Computed values

Within DFT-HSE06, v_{Hf}⁰ (6-fold site) in AlHf₃C₂ MAX phase in No. 194 (36-site supercell) is found to have a density of states within about 0.4 eV of the Fermi level of 0.195 states/eV per atom. V_{Al}⁰ in tetragonal BiAl₂Pd₉ in No. 123 (48-site supercell) was studied in r²SCAN+D3(BJ)-ATM+SOC, where its density of states within about 0.4 eV of the Fermi level equals 0.581 states/eV per atom. Within r²SCAN+rVV10, As_{Te} in hexagonal Zr₂N₂Te in No. 194 (site fraction 1/6) is found to have a density of states within about 0.4 eV of the Fermi level of 0.106 states/eV per atom. A neutral Cu-on-Al antisite (next to 6 Al, 4 Cu and 2 Pt) in Pt3Cu2Al3 in P4mm (32-atom cell) was studied in DFT-PBEsol, where its density of states within about 0.4 eV of the Fermi level equals 0.361 states/eV per atom. Within DFT-r2SCAN, Pb_{Sn} in rhombohedral SnVO₂ in No. 166 (Pb doping level: 25%) (remark: doubtful) is found to have a density of states within about 0.4 eV of the Fermi level of 0.445 states/eV per atom. Within mBEEF, CoMg2In2 in P4/mmm is found to have a density of states within about 0.4 eV of the Fermi level of 0.459 states/eV per atom. Pb_{Al} in hexagonal Sn₃AlZr₅ in No. 193 (site fraction 1/4) was studied in DFT-r2SCAN, where its density of states within about 0.4 eV of the Fermi level equals 0.602 states/eV per atom. tetragonal GaCuCa₄ in No. 97 was studied in AM05, where its density of states within about 0.4 eV of the Fermi level equals 0.886 states/eV per atom.